Calculated properties

Sr5Ca3Mn7TiO24 (Cm) | r²SCAN+U | number of electrons in occupied 3d states per Mn atom: 4.8 | normalized first moment of the occupied Mn 3d projected density of states about the VBM: -4.24 eV | number of electrons in occupied 3d states per Ti atom: 2.0 | normalized first moment of the occupied Ti 3d projected density of states about the VBM: -3.53 eV | number of electrons in occupied 2p states per O atom: 5.1 | normalized first moment of the occupied O 2p projected density of states about the VBM: -2.45 eV
Y4CoBi (P21/c) | r2SCAN | number of electrons in occupied 4d states per Y atom: 2.1 | normalized first moment of the occupied Y 4d projected density of states about EF: -1.56 eV | number of electrons in occupied 3d states per Co atom: 7.8 | normalized first moment of the occupied Co 3d projected density of states about EF: -1.80 eV | number of electrons in occupied 6s states per Bi atom: 1.6 | normalized first moment of the occupied Bi 6s projected density of states about EF: -11.30 eV
Sr(VO)2(PO4)2 (Fdd2) | r²SCAN+U | number of electrons in occupied 3d states per V atom: 3.0 | normalized first moment of the occupied V 3d projected density of states about the VBM: -3.14 eV | number of electrons in occupied 3p states per P atom: 1.0 | normalized first moment of the occupied P 3p projected density of states about the VBM: -6.20 eV | number of electrons in occupied 2p states per O atom: 5.0 | normalized first moment of the occupied O 2p projected density of states about the VBM: -3.78 eV
MnAl2Te4 (I-42m) | r²SCAN+rVV10 | number of electrons in occupied 3d states per Mn atom: 5.4 | normalized first moment of the occupied Mn 3d projected density of states about the VBM: -3.05 eV | number of electrons in occupied 3p states per Al atom: 1.8 | number of electrons in occupied 5s states per Te atom: 1.7 | normalized first moment of the occupied Te 5s projected density of states about the VBM: -10.94 eV | number of electrons in occupied 5p states per Te atom: 4.5
NdCu2In (Fm-3m) | r2SCAN | number of electrons in occupied 5p states per In atom: 2.5 | normalized first moment of the occupied In 5p projected density of states about EF: -2.23 eV
C18H16BrS8 (P-1) | r²SCAN+rVV10 | number of electrons in occupied 2p states per C atom: 3.1 | number of electrons in occupied 1s states per H atom: 0.7 | normalized first moment of the occupied H 1s projected density of states about EF: -6.88 eV | number of electrons in occupied 3p states per S atom: 3.9 | number of electrons in occupied 4p states per Br atom: 5.7 | normalized first moment of the occupied Br 4p projected density of states about EF: -1.88 eV
Sc4RhAg3 (P4/mmm) | r2SCAN | number of electrons in occupied 3d states per Sc atom: 1.8 | normalized first moment of the occupied Sc 3d projected density of states about EF: -1.99 eV | number of electrons in occupied 4d states per Rh atom: 8.5 | normalized first moment of the occupied Rh 4d projected density of states about EF: -2.87 eV | number of electrons in occupied 4d states per Ag atom: 9.7 | normalized first moment of the occupied Ag 4d projected density of states about EF: -5.39 eV
LiAl(IO3)4 (P-1) | r²SCAN+rVV10 | number of electrons in occupied 3p states per Al atom: 0.7 | normalized first moment of the occupied Al 3p projected density of states about the VBM: -4.89 eV | number of electrons in occupied 5p states per I atom: 2.2 | normalized first moment of the occupied I 5p projected density of states about the VBM: -5.18 eV | number of electrons in occupied 2p states per O atom: 5.0 | normalized first moment of the occupied O 2p projected density of states about the VBM: -2.47 eV
BaPtAuSb2 (P21/m) | r²SCAN+rVV10 | number of electrons in occupied 5s states per Sb atom: 1.8 | normalized first moment of the occupied Sb 5s projected density of states about EF: -9.64 eV | number of electrons in occupied 5p states per Sb atom: 3.7 | normalized first moment of the occupied Sb 5p projected density of states about EF: -3.53 eV
NdPdSn (Pnma) | r2SCAN | number of electrons in occupied 5p states per Sn atom: 2.9 | normalized first moment of the occupied Sn 5p projected density of states about EF: -2.30 eV
Y6Zn5Ge (Cmmm) | r2SCAN | number of electrons in occupied 4p states per Ge atom: 3.3 | normalized first moment of the occupied Ge 4p projected density of states about EF: -2.31 eV
Ti6C3O2N (C2/m) | r2SCAN | number of electrons in occupied 3d states per Ti atom: 2.6 | normalized first moment of the occupied Ti 3d projected density of states about EF: -3.70 eV | number of electrons in occupied 2p states per C atom: 3.4 | normalized first moment of the occupied C 2p projected density of states about EF: -3.94 eV | number of electrons in occupied 2p states per O atom: 5.0 | normalized first moment of the occupied O 2p projected density of states about EF: -6.61 eV